| Compound | Symmetry | System | Method | Remark | Result |
|---|---|---|---|---|---|
| Pt$_4$S$_4$Se$_3$Te | P1 | - | DFT-PBEsol | - | DOS near E$_F$ (about ±0.4 eV) 0.232 states/eV per atom |
| Cu$_3$InO$_2$ | R$\bar{3}$m | oxygen-site nitrogen, on 1 of 8 sublattice sites | DFT-PBE | doubtful | DOS near E$_F$ (about ±0.4 eV) 0.160 states/eV per atom |
| WC-type TaC | - | tantalum-site titanium, on 1 of 18 sublattice sites | DFT (LDA) | - | DOS near E$_F$ (about ±0.4 eV) 0.723 states/eV per atom |
| Nb2VCN2 | Amm2 | - | DFT-PBEsol | - | DOS near E$_F$ (about ±0.4 eV) 0.487 states/eV per atom |
| SnGe$_3$ | P6$_3$mc | - | PBE+D3(BJ) | - | DOS near E$_F$ (about ±0.4 eV) 0.099 states/eV per atom |
| Ti2HfCN2 | P-3m1 | Bi substituting for Hf, 1 in 4 | DFT-PBEsol | - | DOS near E$_F$ (about ±0.4 eV) 0.290 states/eV per atom |
| NiCoMn$_2$P$_2$ | P2$_1$/m | - | DFT-r2SCAN | - | DOS near E$_F$ (about ±0.4 eV) 0.458 states/eV per atom; DOS spin polarization near E$_F$ -25.90 %; largest local magnetic moment (spin contribution) 2.906 μ_B |
| Zr5ScGaTe2 | Amm2 | - | DFT-PBEsol | - | DOS near E$_F$ (about ±0.4 eV) 0.542 states/eV per atom; ΔE$_{mix}$ vs. P$\bar{6}$2m Sc$_6$GaTe$_2$ and P$\bar{6}$2m Zr$_6$GaTe$_2$ -21.06 meV/atom |
| CrPd3Co2O6 | C2/m | - | DFT (LDA) | - | DOS near E$_F$ (about ±0.4 eV) 0.442 states/eV per atom; DOS spin polarization near E$_F$ 14.84 %; largest local magnetic moment (spin contribution) 2.425 μ_B |
| Ga$_2$InAs$_2$Sb | P3m1 | - | PBE+D3(BJ) | doubtful | DOS near E$_F$ (about ±0.4 eV) 0.042 states/eV per atom |
| VTaC2 | R-3m | neutral Ta vacancy, 28-atom cell | DFT-PBE | - | DOS near E$_F$ (about ±0.4 eV) 0.387 states/eV per atom |
| Al$_2$CuMg | Cmcm | neutral aluminum self-interstitial, 32 atoms per supercell | r²SCAN+rVV10 | - | DOS near E$_F$ (about ±0.4 eV) 0.239 states/eV per atom |
| Cu$_3$Ni$_4$Co$_3$ | P3m1 | cobalt-site iron (next to 6 Co and 6 Ni), dopant: Fe, 16.7% | DFT-PBEsol | - | DOS near E$_F$ (about ±0.4 eV) 0.929 states/eV per atom; DOS spin polarization near E$_F$ -42.91 %; net spin magnetisation per cell 14.47 μ_B; largest local magnetic moment (spin contribution) 2.384 μ_B |
| Ga$_2$SrH$_2$ | P$\bar{3}$m1 | neutral gallium vacancy defect, 30 atoms per supercell | r²SCAN+D4 | - | DOS near E$_F$ (about ±0.4 eV) 0.155 states/eV per atom |
| PtSTe | Cm | P substituting for Te (site 2 of 3), 1 in 12 | DFT-PBEsol | - | DOS near E$_F$ (about ±0.4 eV) 0.275 states/eV per atom |
| Al$_2$Ga$_2$PdGe | R3m | - | DFT-PBEsol | - | DOS near E$_F$ (about ±0.4 eV) 0.325 states/eV per atom |
| IrCoNiSi$_6$ | Imm2 | - | r²SCAN+rVV10 | - | DOS near E$_F$ (about ±0.4 eV) 0.233 states/eV per atom |
| PdFeMnSi | F$\bar{4}$3m | palladium-site platinum, dopant: Pt, 25% | DFT-PBEsol | - | DOS near E$_F$ (about ±0.4 eV) 0.478 states/eV per atom; DOS spin polarization near E$_F$ 44.93 %; net spin magnetisation per cell 19.83 μ_B; largest local magnetic moment (spin contribution) 3.110 μ_B |
| CdSnP2 | R3m | Te substituting for P (next to 3 Cd and 1 Sn), 25% Te | DFT-PBEsol | - | DOS near E$_F$ (about ±0.4 eV) 0.274 states/eV per atom |
| NiFeB | Ima2 | neutral antisite nickel on the iron sublattice, 24 atoms per supercell | DFT-PBEsol | - | DOS near E$_F$ (about ±0.4 eV) 0.775 states/eV per atom; DOS spin polarization near E$_F$ -35.43 %; net spin magnetisation per cell 14.7 μ_B; largest local magnetic moment (spin contribution) 1.841 μ_B |
| Ru$_2$Sc | P6$_3$/mmc | - | DFT-r2SCAN | - | DOS near E$_F$ (about ±0.4 eV) 0.964 states/eV per atom |
| In$_2$Ag$_2$Li | R$\bar{3}$m | - | DFT-PBE | - | DOS near E$_F$ (about ±0.4 eV) 0.268 states/eV per atom |
| VNb$_3$C$_2$N$_2$ | P$\bar{6}$m2 | niobium-site bismuth (next to 3 C and 2 N), dopant: Bi, 8.33% | DFT-PBE | - | DOS near E$_F$ (about ±0.4 eV) 0.513 states/eV per atom |
| Sn$_4$S$_5$Te$_3$ | R3m | - | DFT-PBEsol | - | DOS near E$_F$ (about ±0.4 eV) 0.259 states/eV per atom |